Calculated properties

thortveitite-type In2Ge2O7 (space group C2/m) | HSEsol | calculated Eg^dir 4.00 eV | density 5.80 g/cm³ | decomposition energy (negative if stable) 6 meV atom⁻¹; vs experiment: band gap = 4.43 eV
KLa2NbO6 (space group C2/m, #12), temperature: 300, mass of: K, mass: 137.3 | Boltzmann equation in r²SCAN, with K's mass set to 137.3 | off-diagonal share of the phonon thermal conductivity at 300 K from r2SCAN Boltzmann transport with one atomic species assigned a different mass 10.98 % | relative weight of four-phonon processes in the scattering of heat-conducting phonons at 300 K after changing the mass of one atomic species (r2SCAN Boltzmann transport) 6.9 % | phonon mean free path at 50% cumulative lattice thermal conductivity at 300 K (BTE, r2SCAN, one element's mass changed) 46.6 nm | a-axis lattice thermal conductivity κ_lat at 300 K with mass substitution on one element (r2SCAN, phonon BTE) 3.25 W/mK | b-direction κph at 300 K from the Peierls–Boltzmann equation at the r²SCAN level, with one element assigned a different atomic mass 3.88 W/mK | κL along c at 300 K (r2SCAN BTE, mass of one atomic species changed) 2.84 W/mK